Formula & Case & Method & Remark & Activation barrier (from the adsorbed state) [eV] & Transition-state energy (relative to the separated reactants) [eV] \\
\hline
clean MgO(100) surface & ligand transfer O* + SOF2 → O-SOF* + F*, which hands F to a top Mg atom (originally bonded to 5 O), A = 1.41 nm² per surface cell & r2SCAN+rVV10 & not checked against measurements; other bonds change too; the saddle may be that of another motion & 1.53 & -0.24 \\